First-principles data

When a sheet of MnPS3 is calculated with PBEsol, the net spin moment is 0.41 Bohr magnetons per atom.